DFT results

[HSE] NiGa(BO3)2 (P-1, #2): computed Eg^dir = 2.17 eV